First-principles data

When V2CuO6 (space group P-1, no. 2) (+2% [001] uniaxial strain) is calculated with HSE06, the theoretical band gap is 3.52 eV.
When CdLi2STe (space group P3m1, no. 156) (ε_biax = +1.5% in the (0001) plane) is calculated with DD-RSH-CAM, the theoretical band gap is 2.71 eV.
When VCr3MgTe8 (space group R3m, no. 160) is calculated with mTASK, the theoretical band gap is 0.00 eV.
When GaAl3Fe2 (space group Fd-3m, no. 227) (constrained to the Fe2Al3Si lattice) is calculated with BEEF-vdW, the theoretical band gap is 0.00 eV.
When anti-CdCl2-type Cs2O (space group R-3m) (+3% biaxial strain in the (0001) plane) is calculated with PBE0@PBE, the theoretical band gap is 2.88 eV. When unstrained Cs2O (R-3m) is measured, the band gap is 2.0 eV (approximate).
When PS3F (space group Pc, no. 7) is calculated with HSE06+D3, the theoretical band gap is 3.39 eV.
We ran HSE12s on CO2 (space group Pbcn, no. 60) and found that its theoretical band gap is 8.64 eV.
When PbH3BrClF (space group Pnma) (at 2 GPa) is calculated with SOGGA11, the theoretical band gap is 2.77 eV.
When Cs2InBiBr6 (space group Fm-3m) (+1% biaxial strain in the (001) plane) is calculated with GW (G0W0 from r²SCAN), the theoretical band gap is 2.00 eV.
When CdAg2SiSTe3 (space group Cm, no. 8) is calculated with r2SCAN, the theoretical band gap is 0.67 eV.
When PbS2 (space group I4/mcm, no. 140) is calculated with GW (G0W0 from r²SCAN), the theoretical band gap is 0.66 eV.
We ran HSE12 on AlIrFe6 (space group R-3m, no. 166) and found that its theoretical band gap is 0.00 eV.
When Ti2Co3Zn (space group P-3m1) is calculated with PBEsol, the theoretical band gap is 0.00 eV.
When Rb2Sn2AsBi (space group P3m1, no. 156) (constrained to the Rb2Sn2SbBi lattice) is calculated with TPSSh (remark: doubtful: the step to a band edge, which was taken from another method's bands, may not hold here), the theoretical band gap is 0.40 eV.
When B4PAsSb2 (space group Amm2, no. 38) (under 1 GPa pressure) is calculated with HSE06, the theoretical band gap is 1.28 eV.
We ran HSE06 on Nb2CoCu (space group I4/mmm) and found that its theoretical band gap is 0.00 eV.
When Ca2Pb2Sb2Se (space group I4/mmm, no. 139) is calculated with LDA (remark: doubtful: the gap is so narrow that the bands may be crossed or inverted), the theoretical band gap is 0.11 eV.
When Ti2RhNi8 (space group C2/m) (on the lattice of V2RhNi8) is calculated with HSE06, the theoretical band gap is 0.00 eV.
When a sheet of GeBiSbS4 is calculated with rev-vdW-DF2, the theoretical band gap is 0.62 eV.
We ran evGW0@r²SCAN on Ga2PAs (space group Cm, no. 8) (ε_biax = +3% in the (010) plane) and found that its theoretical band gap is 1.61 eV. In the lab, unstrained GaP0.5As0.5 (alloy, F-43m) shows a band gap of 2.05 eV.
We ran HSE06 on CoTi2N2 (space group I4/mmm, no. 139) and found that its theoretical band gap is 0.00 eV.
When InCs2Sb (space group P2_1/m, no. 11) (-0.5% [010] uniaxial strain) is calculated with PBEsol, the theoretical band gap is 0.27 eV.
When Nb6Al2MgC3 (space group Cc, no. 9) is calculated with MS-PBEl, the theoretical band gap is 0.00 eV.
We ran HSE06 on LaCa3Te4 (space group Cmmm, no. 65) and found that its theoretical band gap is 0.00 eV.